| compound | space group | case | functional | remark | result |
|---|---|---|---|---|---|
| Ti3S3Se2Te | R3, rhombohedral | +2.4% uniaxial strain along [0001] | rVV10 | - | electronic DOS in a window of about ±0.2 eV centered on the Fermi energy 0.366 states/eV per atom; energy relative to the unstrained structure 1.490 meV per atom; uniaxial stress (+ tensile, − compressive) 0.823 GPa |
| infinite-layer CaCuO2 | - | +2% uniaxial strain along [100] | DFT-PBEsol | - | electronic DOS in a window of about ±0.2 eV centered on the Fermi energy 0.179 states/eV per atom; average vF 6.613 10⁵ m/s; energy relative to the unstrained structure 3.341 meV per atom; uniaxial stress (+ tensile, − compressive) 4.542 GPa |
| W2VSi6 | Fmmm | - | rMS-RPBEl | - | electronic DOS in a window of about ±0.2 eV centered on the Fermi energy 0.307 states/eV per atom |
| FeCo2Pt | P4/mmm, tetragonal | - | mBEEF | - | electronic DOS in a window of about ±0.2 eV centered on the Fermi energy 0.637 states/eV per atom; average vF 4.244 10⁵ m/s; spin polarization near the Fermi level -68.43 %; maximum atom-resolved spin moment 3.137 Bohr magnetons |
| TaRh2 | Cmmm, orthorhombic | - | r2SCAN+SOC | - | electronic DOS in a window of about ±0.2 eV centered on the Fermi energy 0.446 states/eV per atom |
| β-MoB2 | R-3m | - | DFT-HSE06 | - | electronic DOS in a window of about ±0.2 eV centered on the Fermi energy 0.254 states/eV per atom |
| La2Ir2Zn | Immm, orthorhombic | - | BLYP | - | electronic DOS in a window of about ±0.2 eV centered on the Fermi energy 0.685 states/eV per atom |
| tetradymite-type Hf2PTe2 | R-3m | - | HSE06+D3(BJ) | - | electronic DOS in a window of about ±0.2 eV centered on the Fermi energy 0.279 states/eV per atom |
| Sc2HfTe4 | Cmmm, orthorhombic | +2% biaxial strain in the (001) plane, other dimensions held | BEEF-vdW | - | electronic DOS in a window of about ±0.2 eV centered on the Fermi energy 0.690 states/eV per atom; energy relative to the unstrained structure 7.249 meV per atom; mean in-plane stress σ∥ (positive = tensile) 1.944 GPa |
| VNb3 | P4/mmm | - | DFT-r2SCAN | - | electronic DOS in a window of about ±0.2 eV centered on the Fermi energy 1.618 states/eV per atom; average vF 4.177 10⁵ m/s; intraband plasma frequency ωp (isotropic average) 8.045 eV; intraband plasma frequency ωp (E ∥ ab) 7.986 eV; Drude plasma energy ħω_p along the c axis 8.161 eV; direction-averaged resistivity scaling figure of merit (ρ0λ) 4.119 10⁻¹⁶ Ω m² |
| ZnAu2Al | P4/mmm, tetragonal | - | DFT-r2SCAN | - | electronic DOS in a window of about ±0.2 eV centered on the Fermi energy 0.215 states/eV per atom; average vF 13.55 10⁵ m/s |
| VAl | P21/m, monoclinic | on the lattice of NbAl | SCAN+rVV10 | - | electronic DOS in a window of about ±0.2 eV centered on the Fermi energy 0.662 states/eV per atom; average vF 2.741 10⁵ m/s |
| Si2GeGa | Cm, monoclinic | - | rMS-RPBEl | - | electronic DOS in a window of about ±0.2 eV centered on the Fermi energy 0.223 states/eV per atom |
| CaAg2Ge2 | I4/mmm, tetragonal | on the lattice of CaNi2Ge2 | TM | - | electronic DOS in a window of about ±0.2 eV centered on the Fermi energy 0.234 states/eV per atom |
| MgZr2Rh | P4mm, tetragonal | +1% uniaxial strain along [110] | DFT-r2SCAN | - | electronic DOS in a window of about ±0.2 eV centered on the Fermi energy 0.464 states/eV per atom; average vF 4.223 10⁵ m/s; energy relative to the unstrained structure 0.730 meV per atom; uniaxial stress (+ tensile, − compressive) 1.243 GPa |
| L12 VPd3 | - | +0.8% biaxial strain in the (111) plane | r2SCAN+rVV10 | not the ground state | electronic DOS in a window of about ±0.2 eV centered on the Fermi energy 1.212 states/eV per atom; average vF 2.385 10⁵ m/s; spin polarization near the Fermi level 78.72 %; maximum atom-resolved spin moment 1.652 Bohr magnetons |
| SrMgAgAl2 | Imm2, orthorhombic | - | HISS | - | electronic DOS in a window of about ±0.2 eV centered on the Fermi energy 0.396 states/eV per atom |
| Nb3W | Pm-3n, cubic | - | optB86b-vdW | - | electronic DOS in a window of about ±0.2 eV centered on the Fermi energy 1.234 states/eV per atom |
| TaNbInC | P-6m2, hexagonal | - | DFT-r2SCAN | - | electronic DOS in a window of about ±0.2 eV centered on the Fermi energy 0.405 states/eV per atom |
| NiIn6 | P4/mmm, tetragonal | - | DFT-PBEsol | - | electronic DOS in a window of about ±0.2 eV centered on the Fermi energy 0.488 states/eV per atom; elastic stiffness constant C11 84.13 GPa; elastic stiffness constant C12 46.21 GPa; elastic stiffness constant C13 42.88 GPa; elastic stiffness constant C33 70.16 GPa; elastic stiffness constant C44 -6.32 GPa |
| GaIn2SbTe6 | Pm, monoclinic | - | rVV10 | - | electronic DOS in a window of about ±0.2 eV centered on the Fermi energy 0.369 states/eV per atom |
| SrAuZnGa | R3m, rhombohedral | - | DFT-r2SCAN | - | electronic DOS in a window of about ±0.2 eV centered on the Fermi energy 0.566 states/eV per atom; average vF 5.209 10⁵ m/s |
| HfPtSe3Te | P3m1, trigonal | +0.75% biaxial strain in the (0001) plane | LDA+SOC | - | electronic DOS in a window of about ±0.2 eV centered on the Fermi energy 0.234 states/eV per atom |
| V3O4 | I4/mmm, tetragonal | on the lattice of Ti3O4 | N12 | doubtful | electronic DOS in a window of about ±0.2 eV centered on the Fermi energy 0.914 states/eV per atom; spin polarization near the Fermi level 31.14 %; maximum atom-resolved spin moment 1.499 Bohr magnetons |
| Ba2CaNbO6 | C2/m, monoclinic | - | DFT (LDA) | - | electronic DOS in a window of about ±0.2 eV centered on the Fermi energy 0.944 states/eV per atom |
| Zr2Rh3Si | R-3m, rhombohedral | - | LDA (VWN) | - | electronic DOS in a window of about ±0.2 eV centered on the Fermi energy 0.673 states/eV per atom |
| AuBrCl | P21/m | - | vdW-DF-cx | - | electronic DOS in a window of about ±0.2 eV centered on the Fermi energy 0.737 states/eV per atom |
| NbWAl | I4mm, tetragonal | - | DFT-HSE06 | - | electronic DOS in a window of about ±0.2 eV centered on the Fermi energy 0.268 states/eV per atom; average vF 5.186 10⁵ m/s |
| Nb3Hg | Pm-3n, cubic | - | DFT (LDA) | - | electronic DOS in a window of about ±0.2 eV centered on the Fermi energy 1.564 states/eV per atom |
| SrPtZn2 | R-3m, rhombohedral | on the lattice of SrPtAl2 | DFT-HSE06 | - | electronic DOS in a window of about ±0.2 eV centered on the Fermi energy 0.383 states/eV per atom; average vF 7.255 10⁵ m/s |
| CaSn2 | Fd-3m, cubic | - | DFT-r2SCAN | doubtful | electronic DOS in a window of about ±0.2 eV centered on the Fermi energy 0.089 states/eV per atom |
| WGa2 | Cmcm | - | DFT-PBEsol | - | electronic DOS in a window of about ±0.2 eV centered on the Fermi energy 0.256 states/eV per atom; arithmetic mean of the Voigt and Reuss shear moduli 107.9 GPa; isotropic Young's modulus in the Voigt–Reuss–Hill (VRH) scheme 269.6 GPa; Poisson's ratio (Voigt–Reuss–Hill average) 0.249; isotropic aggregate VP 5.188 km s⁻¹; S-wave velocity of the polycrystalline material 2.997 km s⁻¹ |